First-principles data

| Compound | Case | Theory | Ionization potential [eV] |
|---|---|---|---|
| GaTe | freestanding sheet | DFT-PBE | 5.31 |
| BN | freestanding sheet, under an in-plane biaxial strain of +1% | DFT (LDA) | 6.18 |